Calculated properties

Compound & System & Theory & Remark & E(+2/+1) − E$_V$ in terms of the 4H-SiC valence band edge [eV] & +2/+1 charge-transition level with respect to the 4H-SiC CBM, positive below it [eV] & (+2/+1) charge transition level above the a-SiO$_2$ VBM [eV] & Separation between the amorphous SiO$_2$ conduction-band edge and the +2/+1 trap level, E$_C$ − E$_t$ [eV] \\
\hline
O vacancy close to the interface of polar 4H-SiC surfaces with nitrided SiO$_2$ & in amorphous SiO$_2$, 3.9 Å from interface 1 (nitrided SiO$_2$ on Si-face 4H-SiC(0001)), site bonded to 2 Si & HSE06 hybrid DFT & one site in one model; a metastable level; not converged with the cell's size; this method missed its lab check & 0.98 & 2.16 & 3.50 & 3.97 \\